Calculations on CeAu2Ge2 in C2/m with DFT-r2SCAN yield a magnitude of the Ce spin magnetic moment with spin-orbit coupling of 1.03 μ_B. With r2SCAN+U, we obtain for MnSbO4 in I4_1md, tetragonal a magnitude of the Mn spin magnetic moment with spin-orbit coupling of 3.40 μ_B and a net spin magnetisation including spin-orbit coupling of 4.00 μB per formula unit. With DFT-r2SCAN, we obtain for Eu3Pt2 in R-3 a magnitude of the Eu spin magnetic moment with spin-orbit coupling of 6.74 μ_B and a net spin magnetisation including spin-orbit coupling of 21.15 μB per formula unit. With r2SCAN+U, we obtain for FrV(SO4)2 in P-3, trigonal a magnitude of the V spin magnetic moment with spin-orbit coupling of 1.58 μ_B and a net spin magnetisation including spin-orbit coupling of 2.00 μB per formula unit. With r2SCAN+rVV10, we obtain for CuInUTe3 in Cmcm a magnitude of the U spin magnetic moment with spin-orbit coupling of 2.06 μ_B and a net spin magnetisation including spin-orbit coupling of 1.93 μB per formula unit. Calculations on EuPt2Si2 in I4/mmm, tetragonal with DFT-r2SCAN yield a magnitude of the Eu spin magnetic moment with spin-orbit coupling of 6.68 μ_B. With DFT-r2SCAN, we obtain for CoPt3 in Cmmm, orthorhombic a magnitude of the Co spin magnetic moment with spin-orbit coupling of 2.26 μ_B, a magnitude of the Pt spin magnetic moment with spin-orbit coupling of 0.31 μ_B and a net spin magnetisation including spin-orbit coupling of 3.04 μB per formula unit. Calculations on Cs2PuBr4F2 in P-1, triclinic with r2SCAN+U yield a magnitude of the Pu spin magnetic moment with spin-orbit coupling of 3.32 μ_B and a net spin magnetisation including spin-orbit coupling of 3.87 μB per formula unit.